Computed values

reaction MoOS2(g) + e⁻ → MoOS⁺(g) + S(g) + 2e⁻ | r2SCAN-D4//ωB97X-D3(BJ) (remark: not checked against measurements) | thermochemical threshold energy at 0 K: 12.71 eV
the gas-phase ion-pair formation e⁻ + GaH2(NiPr2) → GaH(NiPr2)⁺ + H⁻ + e⁻ | ωB97M-V//ωB97X-D3(BJ) (remark: not checked against measurements) | thermochemical threshold energy at 0 K: 8.55 eV
gas-phase dissociative electron attachment e⁻ + SbCl2(NHMe) → SbCl2 + NHMe⁻ | r2SCAN-D4//ωB97X-D3(BJ) (remark: not checked against measurements) | thermochemical threshold energy at 0 K: 2.18 eV
the gas-phase dissociative ionization e⁻ + WCl3(NH2) → WCl3⁺ + NH2 + 2 e⁻ | ωB97M-V//ωB97X-D3(BJ) (remark: not checked against measurements; a ground state's spin is unsure) | thermochemical threshold energy at 0 K: 11.90 eV
gas-phase ion-pair formation e⁻ + HfEt(NMe2) → HfEt⁺ (rearranged) + NMe2⁻ + e⁻ | CCSD(T)//ωB97X-D3(BJ) (remark: not checked against measurements; the spin-orbit correction may lower a closed shell slightly too much) | thermochemical threshold energy at 0 K: 10.00 eV
reaction SiHFClBr(g) + e⁻ → SiHClBr(g) + F⁻(g) | PBE0-D3(BJ)//ωB97X-D3(BJ) (remark: not checked against measurements) | thermochemical threshold energy at 0 K: 3.08 eV
gas-phase dissociative ionization e⁻ + InCpMe2 → InCpMe⁺ + CH3 + 2 e⁻ | ωB97M-V//ωB97X-D3(BJ) (remark: not checked against measurements) | thermochemical threshold energy at 0 K: 8.32 eV
electron-induced loss of a singly charged bromine cation from gas-phase TaClBr3 leaving neutral TaClBr2 and 2 free electrons | PBE0-D3(BJ)//ωB97X-D3(BJ) (remark: not checked against measurements; a ground state's spin is unsure) | thermochemical threshold energy at 0 K: 15.58 eV
the gas-phase dissociative ionization e⁻ + SiMe(NMe2)3 → SiMe(NMe2)2 + NMe2⁺ + 2 e⁻ | PBE0-D3(BJ)//ωB97X-D3(BJ) (remark: not checked against measurements; a ground state's spin is unsure; the ion is taken intact, though it has a lower isomer) | thermochemical threshold energy at 0 K: 12.64 eV
the gas-phase dissociative ionization e⁻ + ZrCp(NMe2)2 → Zr(NMe2)2 + Cp⁺ + 2 e⁻ | PBE0-D3(BJ)//ωB97X-D3(BJ) (remark: not checked against measurements; a ground state's spin is unsure) | thermochemical threshold energy at 0 K: 12.64 eV
gas-phase dissociative ionization e⁻ + MgCl(SMe) → MgCl + SMe⁺ + 2 e⁻ | CCSD(T)//ωB97X-D3(BJ) (remark: not checked against measurements) | thermochemical threshold energy at 0 K: 12.42 eV
EI fragmentation Mo(C2H4)(CO) + e⁻ → [CO]⁺ + Mo(C2H4) + 2e⁻ (gas phase) | B2GP-PLYP-D3(BJ)//ωB97X-D3(BJ) (remark: not checked against measurements; a ground state's spin is unsure) | thermochemical threshold energy at 0 K: 15.26 eV